Computed values

Compound & Case & Method & Remark & Result \\
\hline
an adlayer of AlF on Al-terminated NiAl(100) & 1.0 nm² cell & r2SCAN+rVV10//rev-vdW-DF2 & not checked against measurements & integral adsorption energy per adsorbate at 1.0 nm⁻² (negative if bound) -2.88 eV; integral adsorption energy per adsorbate at 4.0 nm⁻² (negative if bound) -2.77 eV; integral adsorption energy per adsorbate at 8.0 nm⁻² (negative if bound) -2.69 eV; integral adsorption energy per adsorbate at 10.0 nm⁻² (negative if bound) -2.69 eV; integral adsorption energy per adsorbate at 11.0 nm⁻² (negative if bound) -2.65 eV; integral adsorption energy per adsorbate at 12.1 nm⁻² (negative if bound) -2.55 eV \\
Ir(100) surface with adsorbed 1,3-cyclohexadiene & 1.86 nm² cell, chd: 1,3-cyclohexadiene & r2SCAN+rVV10//rev-vdW-DF2 & not checked against measurements & integral adsorption energy per adsorbate at 0.5 nm⁻² (negative if bound) -3.42 eV; integral adsorption energy per adsorbate at 1.1 nm⁻² (negative if bound) -3.39 eV; integral adsorption energy per adsorbate at 1.6 nm⁻² (negative if bound) -3.36 eV; integral adsorption energy per adsorbate at 2.1 nm⁻² (negative if bound) -3.34 eV; integral adsorption energy per adsorbate at 2.7 nm⁻² (negative if bound) -3.25 eV \\
NH$_3$ adlayer on Al-terminated tetragonal D0₂₃ ZrAl$_3$(110) & A = 1.47 nm² & r2SCAN+rVV10//rev-vdW-DF2 & not checked against measurements & integral adsorption energy per adsorbate at 0.7 nm⁻² (negative if bound) -1.02 eV; integral adsorption energy per adsorbate at 2.7 nm⁻² (negative if bound) -0.86 eV; integral adsorption energy per adsorbate at 4.1 nm⁻² (negative if bound) -0.75 eV; integral adsorption energy per adsorbate at 5.4 nm⁻² (negative if bound) -0.61 eV; integral adsorption energy per adsorbate at 6.1 nm⁻² (negative if bound) -0.56 eV \\